Calculated properties

reaction RhCp(CO)2* → RhCp(CO)* + CO* on Rh(111) precovered with 1.3 (Cp) per nm², 1.57 nm² cell by harmonic transition-state theory on r²SCAN+rVV10//rev-vdW-DF2 (remark: the same calculation in rev-vdW-DF2 missed its lab check on clean surfaces' barriers; the slab's lower magnetic state isn't used; may be too fast, as any rise to the separated fragments isn't counted) -> log10 of the reaction probability per collision from the gas (300 °C, if the layer doesn't block it) 0.0
the reaction MoBr4(g) + 4/3 (CH3)2NNH2(g) → Mo(s) + 4/3 CH3NCH2(g) + 2/3 N2(g) + 4 HBr(g) by r²SCAN+rVV10//rev-vdW-DF2 (remark: this method missed its lab check, putting depositions too far uphill) -> electronic reaction energy 2.20 eV, reaction free energy with each gas at 1 bar (200 °C) -0.76 eV, reaction free energy with each gas at 1 bar (300 °C) -1.26 eV, reaction free energy with each gas at 1 bar (400 °C) -1.75 eV
initially bare Ru(0001), after adsorbing 1.3 Cl per nm², reaction 1/2 Cl2(g) → Cl(surface), 0.76 nm² cell by r²SCAN+rVV10 (remark: this method missed its lab check) -> mean reaction energy (from zero up to this coverage) -2.82 eV
amorphous InGaZnO₄ cooled from the melt at 270 K/ps, In atom (with a share of the trapped electrons; neighbours O at 2.15, 2.19, 2.33 and 2.42 Å; nearest metal Zn at 2.72 Å; 2.77 Å from the defect) at an O vacancy holding one H (charge -1; as H on metal; the missing O was bonded to 2 In and 2 Ga; nearest metals Ga at 2.1 Å, In at 2.4 Å, Ga at 2.4 Å, In at 2.8 Å and In at 3.2 Å) by HSE06 on r²SCAN geometries (remark: such values missed their lab check, which had only other elements; a learned potential made the glass; it may ionize in a larger cell; metals trap two of the electrons, and in HSE06 such forms are almost never as stable as charge +1; includes a lasting rearrangement of the glass) -> quadrupole coupling C_Q of ¹¹⁵In -239 MHz, field-gradient asymmetry η 0.82
monoclinic HfO₂, substitutional Mo on the Hf site (Mo_Hf), charge 0, spin 1, about C1 symmetry, nucleus: Mo with 7 O at 2.01 to 2.19 Å, part of the defect and with the most spin by r²SCAN on HSE06 geometries (remark: transition-metal guests' couplings missed their lab check; the orbital term is left out, and may be large) -> isotropic ⁹⁵Mo hyperfine coupling a 82.4 MHz, axial ⁹⁵Mo hyperfine coupling b (A∥ = a + 2b) -8.67 MHz
gaseous MoO2(NEt2), name: (diethylamido)dioxomolybdenum by r²SCAN-D4//ωB97X-D3(BJ) (remark: not checked against measurements) -> vertical ionization energy 8.01 eV, adiabatic ionization energy 7.66 eV, vertical electron affinity 1.13 eV, adiabatic electron affinity 1.35 eV, anion vertical detachment energy 1.34 eV
beta-Si₃N₄, Al–O complex (Al_Si–Oᵢ), charge +1, spin 1, about C1 symmetry, nucleus: Al with 4 N at 1.79 to 1.95 Å and 1 O at 1.92 Å, part of the defect, 1.88 Å from the atom with the most spin by PBEsol on HSE06 geometries (remark: the isotropic part lacks core polarization) -> isotropic ²⁷Al hyperfine coupling a -14.8 MHz, axial ²⁷Al hyperfine coupling b (A∥ = a + 2b) -0.19 MHz
gaseous GeH2(iBu), name: dihydrido(isobutyl)germanium by ωB97M-V//ωB97X-D3(BJ) (remark: not checked against measurements) -> vertical ionization energy 7.80 eV, adiabatic ionization energy 6.83 eV, vertical electron affinity 0.81 eV, adiabatic electron affinity 1.52 eV, anion vertical detachment energy 2.03 eV
a-InGaZnO (In:Ga:Zn = 2:2:1), O atom (bonded to 2 In and 1 Ga; 3.74 Å from the defect) at interstitial H (charge +1; as a hydroxyl; nearest metals Ga at 2.4 Å, In at 2.5 Å, Ga at 2.7 Å, Ga at 2.8 Å and In at 3.2 Å) by DFT-r2SCAN (remark: such values missed their lab check; a learned potential made the glass) -> quadrupole coupling C_Q of ¹⁷O 3.72 MHz, field-gradient asymmetry η 0.45
charge-compensated Al/Ga co-doped polar orthorhombic Hf₀.₅Zr₀.₅O₂ (Pca2_1) with Al on 3.12% and Ga on 3.12% of cation sites and vacancies on 1.56% of O sites, stress-free, one quasi-random Hf15Zr15AlGaO63 cell, single domain, axis 1 the long one and 3 along the polarization as counted from fluorite by DFT-r2SCAN (remark: not checked against measurements) -> piezoelectric constant e33 -1.20 C/m², piezoelectric constant e31 -1.90 C/m², piezoelectric constant e32 -1.58 C/m², piezoelectric constant e15 -0.31 C/m², piezoelectric constant e24 0.98 C/m²
gaseous SiMe2Cl, name: chlorodimethylsilicon by binary-encounter-Bethe (BEB) theory on Hartree-Fock orbitals with an ωB97M-V threshold (remark: not checked against measurements) -> total electron-impact ionization cross section at 8 eV 0.0476 Å², total electron-impact ionization cross section at 10 eV 0.385 Å², total electron-impact ionization cross section at 12 eV 0.713 Å², total electron-impact ionization cross section at 15 eV 1.83 Å², total electron-impact ionization cross section at 20 eV 4.72 Å², total electron-impact ionization cross section at 30 eV 8.69 Å²
wurtzite AlN with Ca on 16.7% of the cation sites and Si on 16.7% of the cation sites, stress-free, one quasi-random Al32Ca8Si8N48 cell, single domain by r²SCAN+rVV10 (remark: not checked against measurements; functionals disagree widely) -> piezoelectric constant e33 1.04 C/m²
cubic Y₂O₃, O–O complex (Oᵢ–Oᵢ), in its lowest form at each charge by DFT-HSE06 (remark: not checked against measurements) -> change in formation energy at a hydrostatic volume change of -1.5% (charge 0) 210 meV, change in formation energy at a hydrostatic volume change of +1.5% (charge 0) -203 meV, change in formation energy at -2% biaxial strain in the (001) plane in the most favourable orientation (charge 0) 254 meV, change in formation energy at +2% biaxial strain in the (001) plane in the most favourable orientation (charge 0) -334 meV, change in formation energy at -1% strain under uniaxial stress along [110] in the most favourable orientation (charge 0) 1 meV, change in formation energy at +1% strain under uniaxial stress along [110] in the most favourable orientation (charge 0) -129 meV
hydroxylated α-Al₂O₃(0001) surface with 15.3 bridging OH groups per nm², band of the bend of OH bonded to two Al and Hf (the higher in wavenumber of 2 such; 2 modes per cell) at the reacting site after the step O-HfCl3* + H2O → O-HfCl2(OH)* + HCl (earlier: HfCl4 binds at O-H and loses Cl as HCl), 1.4 nm² cell by r²SCAN+rVV10 (remark: such values missed their lab check in r2SCAN+rVV10; the product may have lower forms) -> harmonic wavenumber (intensity-weighted mean) 1086 cm-1, harmonic wavenumber with D in place of H 810 cm-1
gas-phase reaction BiH2(iPr) → BiH + C3H8 by ωB97M(2)//PBE0-D3(BJ) (remark: not checked against measurements; spin-orbit coupling is treated only roughly) -> reaction enthalpy at 298 K -22.4 kJ/mol
4H-SiC (P63mc), Si on C's site next to a vacancy of C, 4H polytype, charge 0, C1 symmetry, local vibrational mode: the highest of 2, in a phonon gap by DFT-r2SCAN (remark: its lab check passed, but had no case like this) -> harmonic wavenumber 657 cm-1, harmonic wavenumber (³⁰Si in place of ²⁸Si at the defect's Si) 647 cm-1
SiO2 on Si3N4, Si dangling bond (backed by two N and one O) (charge +1; 1.9 Å into the amorphous Si3N4 from the interface; nearest its centre are Si at 0.0 Å, O at 1.6 Å and N at 1.7 Å) in a stack by PBEsol on HSE06 geometries (remark: atoms' shifts narrowly missed their lab check; one small model of the interface) -> initial-state N 1s binding-energy shift caused by the defect (one atom 3.1 Å from the defect's centre, the higher in value of 2 sorts there) 0.65 eV, initial-state Si 2p binding-energy shift caused by the defect (one atom 3.2 Å from the defect's centre) 0.61 eV, initial-state N 1s binding-energy shift caused by the defect (one atom 3.2 Å from the defect's centre, the lower in value of 2 sorts there) 0.49 eV, initial-state N 1s binding-energy shift caused by the defect (one atom 3.2 Å from the defect's centre, the higher in value of 2 sorts there) 0.61 eV
reaction 1/4 [CuCl]4(g) + 1/2 N2H4(g) → Cu(s) + 1/2 NHNH(g) + HCl(g) by ωB97M(2) with measured sublimation enthalpies (remark: the same calculation in ωB97M-V missed its lab check) -> reaction enthalpy at 298 K 0.80 eV
gas-phase reaction Al(CH3CH(CH2)CH3)2(CH3O) → Al(CH3CH(CH2)CH3)(CH3O)(CH3) + CH3CHCH2 by transition-state theory on CCSD(T)//PBE0-D3(BJ) with Lindemann falloff (remark: the same calculation in ωB97M-V missed its lab check on main-group rates) -> log10 of the rate constant in s⁻¹ (300 °C, in 100 Pa of N2) -2.3
L11 PtCu, r2SCAN structure by DFT-HSE06 -> mean Fermi velocity 10.8 ×10⁵ m/s
a-InGaZnO (In:Ga:Zn = 2:1:2), In atom (bonded to 5 O; 4.00 Å from the defect) at an O vacancy holding one H (charge -1; as H on metal; the missing O was bonded to 3 In; nearest metals In at 2.1 Å, In at 2.1 Å, In at 2.2 Å, Ga at 3.3 Å and In at 3.3 Å) by DFT-r2SCAN (remark: not checked against measurements; a learned potential made the glass; metals trap two of the electrons, and in HSE06 such forms are almost never as stable as charge +1; without the cell's charged background, about 0.2 eV higher per unit of positive charge; with the core hole its sign may differ) -> initial-state In 1s binding-energy shift (relative to its element's mean in the defect-free film) 0.34 eV, initial-state In 1s binding-energy shift (relative to the same atom without the defect) 0.05 eV
perovskite CaZrO3, (001) film at -3% biaxial strain, space group P21/m, pseudocubic axes a ≤ b, single domain at 0 K and fixed strain by DFT-PBEsol (remark: not checked against measurements) -> mean static permittivity 41.2, static permittivity normal to the film 50.8, static permittivity along a 22.6, static permittivity along b 50.0, static permittivity along c 50.8
the aqueous cleavage of the Al-O bond of Al(OH)2(H2O)-OSi(OH)3 (a cluster model of a silicate of Al) by OH⁻, 3 further explicit waters, etchant at 1 mol/L by ωB97M-V/C-PCM//B3LYP-D4 (remark: this method missed its lab check; includes the metal's uptake of water; the metal may hold too few waters; forms with a further bridge, which can be much lower, were left out) -> Gibbs energy of the reactant complex relative to the separated reactants (25 °C) -90.1 kJ/mol, Gibbs energy of the product complex relative to the separated reactants (25 °C) -70.9 kJ/mol
second transition state in the aqueous cleavage of the Si-F bond of Si(OH)3-F by acid hydrolysis with H3O⁺, 3 further explicit waters, etchant at 1 mol/L, associative path; at this point: Si-F breaks and 2 H transfers by ωB97M-V/SMD//B3LYP-D4 -> Si-F Wiberg bond order (bond to the leaving group) 0.18, intrinsic atomic orbital charge on the central Si 1.94 e, intrinsic atomic orbital charge on the leaving F -0.59 e